r2SCAN+rVV10 run on Ga2TeSe [Pnma], atomically thin sheet, layer number N = 1 finished: conduction band minimum below the vacuum level = 3.82 eV
N12 run on Al3Ga4P7 [I-4m2], Si-for-P substitution (Si_P) (site 3 of 4), 14.3% Si doping (remark: doubtful) finished: M_tot per cell = 0.201 μB, highest spin magnetic moment among all atomic sites = 0.049 μB
HSE12s run on Ir2TaZr [P4/mmm], neutral Ir antisite on the Zr site (Ir_Zr), 32-atom supercell finished: density of electronic states g(E) within roughly 0.4 eV on either side of the Fermi level = 0.610 states/eV per atom
PBEsol+DMFT run on CuO (cupric oxide) [P4_2/mmc], P-for-O substitution (P_O), 5% P doping finished: largest persistent d-electron local moment in the paramagnet = 0.815 μB, largest instantaneous d-electron local moment = 0.943 μB
r2SCAN+D3(BJ) run on K2IrF6 [P-3m1], neutral H interstitial, 27-atom cell, from the pure elements (remark: doubtful: it includes the strain energy of another functional's geometry) finished: E_form = -0.25 eV
r2SCAN run on Ga4Au2Sc3 (001) [C2/m], 14.6 Å thick layer finished: E_vac − E_F = 4.14 eV
HSE06 run on CoTa2 [I4/mcm] finished: density of electronic states g(E) within roughly 0.4 eV on either side of the Fermi level = 0.650 states/eV per atom
r2SCAN run on SmNa3Br6 (11-20) [R-3], 3.7 Å thick layer finished: surface energy per unit area = 0.17 J/m^2
r2SCAN+rVV10 run on corundum-type titanium(III) oxide [R-3c], Li-for-Ti substitution (Li_Ti), substitution level 1/16 finished: ΔE_sub = 0.13 eV
r2SCAN run on Mg15Sb [P-6m2], neutral Mg vacancy (V_Mg) (site 5 of 5), 48-atom supercell finished: mean outward displacement of first-shell atoms from the defect site = -0.035 Å, largest displacement of a host atom = 0.086 Å
r2SCAN run on LaC8 (10-11) [P6/mmm], 9.5 Å thick layer finished: surface energy per unit area = 1.56 J/m^2
AM05 run on Ta2ScYO8 [C2], N-for-O substitution (N_O) (site 4 of 4), substitution level 1/16 finished: calculated maximum bandgap in the neighbourhood of the Fermi energy = 2.541 eV, calculated gap between the highest occupied and lowest unoccupied levels = 0.362 eV
LAK run on Ca6PdSb2 [P-62m] finished: density of electronic states g(E) within roughly 0.4 eV on either side of the Fermi level = 0.536 states/eV per atom
PBEsol run on AuLaAsH [P3m1] (remark: without LO-TO splitting) finished: highest phonon wavenumber at q = 0 (without LO–TO splitting) = 1262 cm-1
r2SCAN+D3(BJ)-ATM run on HfZr2S4Se2 [P3m1], V substituting for Hf, 1 in 4 finished: M_tot per cell = 1.044 μB, highest spin magnetic moment among all atomic sites = 1.445 μB
r2SCAN-L run on Ir4Y2GeSi3 [P-4m2], neutral native Si interstitial (Si_i), pure-element reservoirs, 30-atom supercell (remark: doubtful: it includes the strain energy of another functional's geometry) finished: E_form = 2.49 eV
LAK run on MoWS3Se [P2/m], atomically thin sheet, layer number N = 1 (remark: doubtful) finished: ionisation energy = 5.61 eV
rev-vdW-DF2 run on GaZnBa (11-20) [P6_3/mmc], 10.9 Å thick layer finished: density of electronic states g(E) within roughly 0.2 eV on either side of the Fermi level = 0.933 states/eV per atom
sX-LDA run on ZnMgS2 [Pmc2_1] finished: calculated lowest direct band-gap energy E_dir = 3.421 eV
HSE06 run on MoZr2Ge6 (001) [C222], 20.6 Å thick layer (remark: doubtful: it includes the strain energy of another functional's geometry) finished: surface energy per unit area = 1.61 J/m^2
PET-OMat-S (machine-learned potential) run on Zr3Se [I-4] finished: formation enthalpy = -0.68 eV per atom
r2SCAN+D4 run on AlBa2LiS4 [P2_1/m] finished: average electron effective mass = 0.50 m_e
HSE06 run on GaScRbF7 [Amm2] (remark: doubtful: it includes the strain energy of another functional's geometry) finished: formation energy referenced to the Cmmm phases of RbSc2F7 and RbGa2F7 = 11.95 meV atom⁻¹
r2SCAN run on VFr2OF5 [I4mm] finished: calculated lowest direct band-gap energy E_dir = 3.248 eV
mBEEF run on Ti2CF2 [P-3m1], sheet, 1 layer finished: E_vac − E_F = 4.90 eV
BLYP+D3 run on SbS2, Bi-for-S substitution (Bi_S) (next to 1 Sb) in a sheet, substitution level 1/20 (remark: doubtful: the cells may differ in a second way, such as a distortion that only some of them made, so their differences needn't come from the stated change) finished: ionisation energy = 4.23 eV
PBEsol run on Cu9Ag (100) [C2/m], 8.1 Å thick layer (remark: doubtful) finished: density of electronic states g(E) within roughly 0.2 eV on either side of the Fermi level = 0.374 states/eV per atom
rev-vdW-DF2 run on CdInSbS [R3m], Ag substituting for Cd, 1 in 7 (remark: doubtful: it includes the strain energy of another functional's geometry) finished: ΔE_sub = 0.79 eV
r2SCAN+SOC run on Ag3Au2La3 (10-10) [P-62m], 12.9 Å thick layer (remark: doubtful) finished: density of electronic states g(E) within roughly 0.2 eV on either side of the Fermi level = 0.847 states/eV per atom
MS0 run on MgLa3Ce3Sn [P-4m2] (remark: doubtful) finished: V/N = 30.3 Å3/atom
MS1 run on Pt2B, (10-11) film, about 10 Å thick, with Au for the outermost Pt finished: density of electronic states g(E) within roughly 0.2 eV on either side of the Fermi level = 0.293 states/eV per atom
TM run on WYN3 (001) [Cmcm], 12.0 Å thick layer finished: ionisation energy = 6.38 eV